Calculated properties

compound, space group, system, theory, remark, ¹¹⁹Sn isotropic hyperfine parameter [MHz], axial component b of the tin-119 hyperfine tensor (A∥ = A_iso + 2b) [MHz]
rutile stannic oxide, P42/mnm, "Al–Al complex (Al_{Sn}–Al_{Sn}), charge -1, spin 1/2, about Cs symmetry, nucleus: Sn with 6 O at 2.06 to 2.09 Å, 4.67 Å from the atom with the most spin", DD-PBE0 on HSE06 geometries, the isotropic part lacks core polarization, 18.3, 0.49